Computed values

YAg [Pm-3m, No. 221]
functional: r²SCAN
calculated bandgap: 0.00 eV
measured: band gap = 0 eV (B2 (CsCl type), a metal, no gap)

K4TlVMo2O12 [P-3, No. 147]
functional: HSE
calculated bandgap: 3.96 eV

Sm6Ge2RuS14 [P3, No. 143]
functional: r²SCAN
remark: 4f levels left out
calculated bandgap: 1.16 eV

HfSnS3 [Pnma, No. 62]
functional: HSE
calculated bandgap: 1.67 eV